| Compound | System | Method | Remark | Result |
|---|---|---|---|---|
| amorphous In-Zn oxide (In:Zn = 1:1) | Zn atom (bonded to 4 O; to 5 O without the defect; 2.93 Å from the defect) at interstitial H (charge -1; as H on metal; nearest metals In at 1.8 Å, Zn at 1.9 Å, In at 2.5 Å, In at 2.8 Å and Zn at 2.8 Å) | r²SCAN | such values missed their lab check; a learned potential made the glass; usually not the lowest form at this charge | ⁶⁷Zn NQCC (C_Q) 18.4 MHz; asymmetry parameter of the nuclear quadrupole interaction 0.63 |
| amorphous In-Ga-Zn-O (In:Ga:Zn = 1:1:4) | Zn atom (bonded to 4 O; to 5 O without the defect; 2.40 Å from the defect) at interstitial H (charge +1; as a hydroxyl; nearest metals Zn at 2.4 Å, Zn at 2.4 Å, Zn at 2.5 Å, Zn at 2.7 Å and Zn at 2.8 Å) | HSE06 on r2SCAN geometries | such values missed their lab check; a learned potential made the glass | ⁶⁷Zn NQCC (C_Q) -15.4 MHz |
| amorphous In-Ga-Zn-O (In:Ga:Zn = 1:1:2) | Zn atom (bonded to 4 O; 3.07 Å from the defect) at an O vacancy holding one H (charge -1; as H on metal; the missing O was bonded to 2 Ga and 1 Zn; nearest metals In at 1.8 Å, Zn at 2.1 Å, Ga at 2.7 Å, In at 3.0 Å and Ga at 3.1 Å) | HSE06 on r2SCAN geometries | such values missed their lab check; a learned potential made the glass; it may ionize in a larger cell; metals trap two of the electrons, and in HSE06 such forms are almost never as stable as charge +1 | ⁶⁷Zn NQCC (C_Q) -19.4 MHz |
| amorphous In-Ga-Zn-O (In:Ga:Zn = 1:3:6) | Zn atom (bonded to 5 O; 3.78 Å from the defect) at an O vacancy (charge 0; the missing O was bonded to 1 In, 1 Ga and 2 Zn; nearest metals Ga at 1.7 Å, Zn at 1.7 Å, Zn at 1.9 Å, In at 2.8 Å and Ga at 3.5 Å) | HSE06 on r2SCAN geometries | such values missed their lab check; a learned potential made the glass | ⁶⁷Zn NQCC (C_Q) 14.2 MHz |
| amorphous InGaZnO4 (cooled at 270 K/ps) | Zn atom (bonded to 5 O at 1.97 to 2.26 Å), defect-free, quenched sample 8 | LAK on r2SCAN geometries | such values missed their lab check; a learned potential made the glass | ⁶⁷Zn NQCC (C_Q) 20.3 MHz |
| amorphous In-Zn mixed oxide with a molar In-to-Zn ratio of 1:3 | Zn atom (bonded to 4 O at 1.91 to 2.01 Å), defect-free, quenched sample 3 | r²SCAN | such values missed their lab check; a learned potential made the glass | ⁶⁷Zn NQCC (C_Q) 21.7 MHz; asymmetry parameter of the nuclear quadrupole interaction 0.24 |
| amorphous In-Ga-Zn-O (In:Ga:Zn = 2:1:2) | Zn atom (bonded to 3 O at 1.86 to 1.89 Å), defect-free, quenched sample 1 | HSE06 on r2SCAN geometries | such values missed their lab check; a learned potential made the glass | ⁶⁷Zn NQCC (C_Q) 56.6 MHz |
| amorphous In-Ga-Zn-O (In:Ga:Zn = 2:1:3) | Zn atom (bonded to 4 O at 1.89 to 2.06 Å), defect-free, quenched sample 1 | r2SCAN with semicore states | such values missed their lab check; a learned potential made the glass | ⁶⁷Zn NQCC (C_Q) 33.4 MHz |
| amorphous In-Ga-Zn oxide (In:Ga:Zn = 5:1:3) | Zn atom (bonded to 4 O at 1.90 to 2.09 Å), defect-free, quenched sample 1 | r2SCAN with semicore states | such values missed their lab check; a learned potential made the glass | ⁶⁷Zn NQCC (C_Q) -29.4 MHz |
| amorphous In-Zn oxide (In:Zn = 1:5) | Zn atom (bonded to 5 O at 2.02 to 2.28 Å), defect-free, quenched sample 2 | r²SCAN | such values missed their lab check; a learned potential made the glass | ⁶⁷Zn NQCC (C_Q) 16.9 MHz; asymmetry parameter of the nuclear quadrupole interaction 0.68 |
| amorphous In-Zn mixed oxide with a molar In-to-Zn ratio of 2:1 | Zn atom (bonded to 4 O at 1.90 to 2.14 Å), defect-free, quenched sample 1 | HSE06 on r2SCAN geometries | such values missed their lab check; a learned potential made the glass | ⁶⁷Zn NQCC (C_Q) -26.3 MHz |
| amorphous In-Ga-Zn oxide (In:Ga:Zn = 4:2:3) | Zn atom (bonded to 4 O; 3.99 Å from the defect) at an O vacancy holding one H (charge -1; as H on metal; the missing O was bonded to 2 In and 2 Ga; nearest metals In at 1.5 Å, Zn at 1.7 Å, In at 2.3 Å, Ga at 2.8 Å and Ga at 3.7 Å) | r²SCAN | such values missed their lab check; a learned potential made the glass; metals trap two of the electrons, and in HSE06 such forms are almost never as stable as charge +1 | ⁶⁷Zn NQCC (C_Q) 24.4 MHz; asymmetry parameter of the nuclear quadrupole interaction 0.86 |
| amorphous In-Ga-Zn oxide (In:Ga:Zn = 3:1:1) | Zn atom (bonded to 4 O; 2.78 Å from the defect) (the higher in coupling of 2 such) at an O vacancy holding two H (charge 0; as two H on metals; the missing O was bonded to 1 In and 3 Zn; nearest metals Zn at 1.9 Å, Zn at 2.1 Å, In at 2.1 Å, Zn at 2.8 Å and Zn at 3.3 Å) | LAK on r2SCAN geometries | such values missed their lab check; a learned potential made the glass | ⁶⁷Zn NQCC (C_Q) 27.4 MHz |
| amorphous Ga-Zn mixed oxide with a molar Ga-to-Zn ratio of 1:1 | Zn atom (bonded to 4 O; 3.23 Å from the defect) at an O vacancy holding one H (charge -1; as H on metal; the missing O was bonded to 2 Ga and 2 Zn; nearest metals Ga at 1.3 Å, Zn at 1.8 Å, Zn at 2.1 Å, Zn at 3.2 Å and Zn at 3.4 Å) | HSE06 on r2SCAN geometries | such values missed their lab check; a learned potential made the glass; metals trap two of the electrons, and in HSE06 such forms are almost never as stable as charge +1 | ⁶⁷Zn NQCC (C_Q) 20.6 MHz |
| amorphous In-Ga-Zn-O (In:Ga:Zn = 3:1:2) | Zn atom (bonded to 4 O; 2.65 Å from the defect) at interstitial H (charge -1; as a hydroxyl; nearest metals Zn at 2.5 Å, Ga at 2.6 Å, Zn at 2.6 Å, Zn at 2.6 Å and In at 2.7 Å) | HSE06 on r2SCAN geometries | such values missed their lab check; a learned potential made the glass; it may ionize in a larger cell; metals trap two of the electrons, and in HSE06 such forms are almost never as stable as charge +1; includes a lasting rearrangement of the glass | ⁶⁷Zn NQCC (C_Q) 14.7 MHz |
| amorphous Ga-Zn mixed oxide with a molar Ga-to-Zn ratio of 1:5 | Zn atom (bonded to 3 O at 1.85 to 1.98 Å), defect-free, quenched sample 2 | HSE06 on r2SCAN geometries | such values missed their lab check; a learned potential made the glass | ⁶⁷Zn NQCC (C_Q) 50.3 MHz |